Calculated properties

rhombohedral AlC2N (#166) by DFT (r2SCAN) => magnetization M 0.00 μB/atom